Computed values

optB88-vdW gives the (110) surface of tetragonal Ca₅Au₄Ge (calcium gold germanide) (space group P4/mmm, tetragonal) (7.5 Å slab) a density of states within about 0.2 eV of the Fermi energy of 0.514 states/eV per atom.
TPSS predicts that trigonal SrRh₂O₆ (strontium rhodium oxide) (space group P-31m, trigonal) has a magnetic moment of 0.28 μ_B/atom.
r²SCAN+D3(BJ) predicts that triclinic In₂Lu₆S₇O₅ (space group P1, triclinic) (remark: doubtful: it includes the strain energy of another functional's geometry) has a formation energy of -2.44 eV/atom.
r²SCAN+SOC predicts that the (100) surface of SrPdP (space group I41md) (8.4 Å film) (remark: doubtful: it includes the strain energy of another functional's geometry) has a surface energy per unit area of 1.08 J/m2.